First-principles data

At the r2SCAN meta-GGA level, Cu15 Li2 Pr2 (R3̄m, rhombohedral) shows a shear modulus of 35 GPa and a Young's modulus of 94 GPa.
According to r2SCAN meta-GGA, Pb3TiO5 (Pmmn) has a shear modulus of 23 GPa and a Young's modulus of 59 GPa.
At the r2SCAN meta-GGA level, Al1 Pb3 Zr5 (P6₃/mcm, hexagonal) shows a shear modulus of 66 GPa and a Young's modulus of 165 GPa.
At the DFT (PBEsol) level, In1 Ni3 Sn2 (P6/mmm, hexagonal) shows a shear modulus of 59 GPa and a Young's modulus of 154 GPa.
At the r²SCAN+U level, NiSn(BO3)2 (R-3) shows a shear modulus of 92 GPa and a Young's modulus of 236 GPa.
According to r²SCAN+rVV10, Ag2 Al1 In1 Te4 (I4̄, tetragonal) has a shear modulus of 15 GPa and a Young's modulus of 41 GPa.
At the r²SCAN+D4 level, alpha-Ta₂C shows a shear modulus of 150 GPa and a Young's modulus of 382 GPa.
At the r2SCAN meta-GGA level, Rh1 V7 (Im3̄m, cubic) shows a shear modulus of 30 GPa and a Young's modulus of 86 GPa.
According to r2SCAN meta-GGA, Na8 O6 Sn1 (P6₃cm, hexagonal) has a shear modulus of 27 GPa and a Young's modulus of 70 GPa.
According to r²SCAN+U+rVV10, Ge1 O8 Ti3 (C222, orthorhombic) has a shear modulus of 69 GPa and a Young's modulus of 186 GPa.
According to r2SCAN meta-GGA, B3 CaS has a shear modulus of 8 GPa and a Young's modulus of 21 GPa.
At the r²SCAN+rVV10 level, Al1 Cl2 I1 (C2/m, monoclinic) shows a shear modulus of 3 GPa and a Young's modulus of 9 GPa.